DFT results

(0001)-oriented β-Si3N4 with 6.0 NH2 and 6.0 NH surface species per nm², band of the antisymmetric N-H stretch of weakly hydrogen-bonded NH2 bonded to Si (5 modes per cell) at the reacting site before the step Mo(CO)6 → Mo(CO)5* + CO, 1.5 nm² cell
functional: r²SCAN+rVV10
remark: such values missed their lab check in r2SCAN+rVV10
intensity-weighted band center in the harmonic approximation: 3600 cm⁻¹
ω_harm (D in place of H): 2653 cm⁻¹

initially adsorbate-free monoclinic ZrO2(-111) after uptake of 10.5 HF per nm², removal of one surface atom as ZrF4(g), 1.33 nm² cell
functional: HSE06//r²SCAN+rVV10
remark: not checked against measurements; a rebuilt layer, which a real surface needn't reach; an upper bound
removal energy at the easiest site found, with any ligands taken from the surface: 2.31 eV

(2×2)-O_fcc/Pt(111) at θ_O = 0.25
functional: r²SCAN on r²SCAN+rVV10 geometries
work function Φ: 5.87 eV

the reaction Mo((CH3)3CN)2(N(CH3)2)2* → Mo((CH3)3CN)(N(CH3)2)2* + (CH3)3CN* on Mo(110) precovered with 1.7 N(CH3)2 per nm², 1.75 nm² cell
functional: RPBE//rev-vdW-DF2
apparent activation energy relative to the gas-phase reactant: 0.97 eV
change in apparent activation energy relative to the clean surface, both measured from the gas phase: 1.19 eV

4H-SiC [P63mc], C on Si's site next to a vacancy of Si, 4H polytype, charge -1, spin 3/2, on the hexagonal site of Si and the quasi-cubic site of Si, about Cs symmetry, nucleus: Si with 4 C at 1.82 to 1.90 Å, 3.79 Å from the atom with the most spin, mean of 2 alike
functional: DD-PBE0 on HSE06 geometries
remark: the isotropic part lacks core polarization
²⁹Si isotropic hyperfine coupling constant: 9.21 MHz
A_dip(²⁹Si) (A∥ = A_iso + 2A_dip): -0.22 MHz

substitutional S at the Ir site of the Σ5 (310)[001] symmetric tilt grain boundary in CsCl-type IrAl, one solute atom per 0.85 nm²
functional: DFT-r2SCAN
remark: not checked against measurements; the solute relaxes over 1 Å off that site
segregation energy at the most stable site, relative to a substitutional site in bulk IrAl (negative = favorable segregation): -2.12 eV

5-layer stack of WS2 in AbA BaB CbC BcB CbC stacking, sites lettered from the bottom, anions in capitals
functional: HSE06-D3(BJ) on r²SCAN+rVV10 geometries
remark: not checked against measurements
electrostatic potential jump from the vacuum below to the vacuum above: 49.9 mV
vertical electric polarisation P_2D (upwards taken as positive): 0.442 pC/m

amorphous HfO2 with 6.7 OH per nm², surface Hf atom (bonded to 6 O, and to F of the adsorbate; 3.3 Å below the adsorbate-free surface's top heavy atom) beside intact adsorbed CHF3, coverage 0.84 per nm²
functional: HSE06 ΔSCF on r²SCAN+rVV10 geometries
remark: its lab check passed, but had no case like this; one small patch, and a learned potential made the glass; less sure for a transition metal in a compound
ΔE_B(Hf 4f7/2) relative to the substrate line: 0.33 eV

W2NiB2 [Immm], r2SCAN structure, axes a < b < c
functional: r²SCAN + Boltzmann transport with a constant mean free path
remark: this method missed its lab check; the bands' parts of the mean Hall coefficient nearly cancel, so unequal scattering could change even its sign
ordinary Hall coefficient for B ∥ a and ω_cτ ≪ 1 at 295 K (R_H < 0 for electrons): 6.90 ×10⁻¹⁰ m³/C
normal Hall coefficient at 295 K (low field along b, negative for n-type conduction): -4.83 ×10⁻¹⁰ m³/C
ordinary part of the weak-field Hall coefficient at 295 K for H//c (R_H < 0 if electron-like): 3.95 ×10⁻¹⁰ m³/C
ordinary R_H at 295 K (low-field limit, directional average, negative if electron-like): 2.00 ×10⁻¹⁰ m³/C

wurtzite GaN with Lu on 25% of the cation sites, stress-free, one quasi-random Ga36Lu12N48 cell, uniform polarization reversal through the layered hexagonal structure
functional: DFT (LDA)
remark: the same calculation in r2SCAN+rVV10 missed its lab check; real films switch at far lower fields
intrinsic E_c from the steepest slope of the path (forward): 26.4 MV/cm
intrinsic E_c from the steepest slope of the path (backward): 25.6 MV/cm

gas-phase EI fragmentation Al(SiH3)Cl + e⁻ → [Al(SiH3)]⁺ + Cl + 2e⁻
functional: r²SCAN-D4//ωB97X-D3(BJ)
remark: not checked against measurements
thermochemical onset at 0 K: 11.36 eV

gaseous SnHF, name: fluorohydridotin
functional: ωB97M-V without VV10//ωB97X-D3(BJ)
μ_tot: 2.82 D

aqueous cleavage of the Sn-O bond of Sn(CH3)(OH)2-OSn(OH)2CH3 (a cluster model of a tin-oxo resist) by H2O2 (keeping its O-O bond), 3 further explicit waters, etchant at 1 mol/L, a path on which the metal first binds the new group
functional: PBE0-D3(BJ)/SMD//B3LYP-D4
remark: this method missed its lab check; includes the metal's uptake of water; the metal may hold too few waters; forms with a further bridge, which can be much lower, were left out
G(reactant complex) − G(separated reactants) at 25 °C: -1.7 kJ/mol
ΔG‡(TS1) relative to separated reactants (Sn–O formation + 2 H transfers, 25 °C): 4.3 kJ/mol
Gibbs free energy at 25 °C of intermediate Int1 (after the metal binds a new ligand other than water, before bond cleavage) referenced to the infinitely separated reactants: -4.3 kJ/mol
free energy at 25 °C of the second activated complex (2 hydrogen transfers) relative to the sum of the individual reactant free energies: 16.1 kJ/mol
G(INT2) − G(separated reactants) at 25 °C (bond intact, new non-aqua ligand on the metal): 2.2 kJ/mol
free energy of the third transition state (Sn-O bond breaking) with respect to the isolated reactants at 25 °C: 17.3 kJ/mol

XeF2/fluorinated α-Al2O3(0001) (15.3 bridging F nm⁻²), coverage 0.73 per nm², intact
functional: r²SCAN+rVV10
remark: not checked against measurements
E_ad (negative values indicate attraction to the surface): -0.27 eV

alpha-quartz SiO2 [P3221], interstitial Pt, in its lowest form at each charge
functional: DFT-r2SCAN
remark: the supercell may bias an open shell's anisotropy; not checked against measurements
lowest principal elastic dipole moment at charge +1 and E_F = E_v (positive sign: defect expands the lattice): 2.0 eV
intermediate principal component of the defect elastic dipole in charge state +1, Fermi energy at the valence-band maximum, positive for a defect that expands the host: 3.3 eV
maximum principal elastic dipole, charge +1, E_F − E_VBM = 0 (positive for expansion): 6.3 eV

organosilicate glass (SiCOH) with 25% of the bridging O atoms replaced by CH2 (Si32C16O48H32 supercell), one CH4 molecule
functional: r²SCAN on r²SCAN+rVV10 geometries
remark: not checked against measurements; the glass is a bond-switching model
median lowest-site insertion energy E_ins (5 cells, free-gas reference, negative = bound): -0.11 eV